Rhodium impurity atoms dissolved in NTi [Fm-3m] (element-rich limits at μ_i = μ_i(pure element) or where a vacancy formation energy reaches zero, other compounds neglected) was studied in optB86b-vdW on r²SCAN geometries (remark: the same calculation in r2SCAN missed its lab check), where its equilibrium activation energy for diffusion by the Ti vacancy mechanism, relative to its most stable site (Ti-rich limit) equals 6.20 eV, its equilibrium activation energy for diffusion by the N vacancy mechanism, relative to its most stable site (Ti-rich limit) equals 3.32 eV, its equilibrium activation energy for diffusion by the Ti vacancy mechanism, relative to its most stable site (N-rich limit) equals 2.60 eV and its equilibrium activation energy for diffusion by the N vacancy mechanism, relative to its most stable site (N-rich limit) equals 9.79 eV. Palladium impurity atoms dissolved in SiTi [Pnma] (element-rich limits at μ_i = μ_i(pure element) or where a vacancy formation energy reaches zero, other compounds neglected) was studied in optB86b-vdW on r²SCAN geometries (remark: the same calculation in r2SCAN missed its lab check), where its equilibrium activation energy for diffusion by the Ti vacancy mechanism, relative to its most stable site (Ti-rich limit) equals 8.27 eV and its equilibrium activation energy for diffusion by the Ti vacancy mechanism, relative to its most stable site (Si-rich limit) equals 4.47 eV.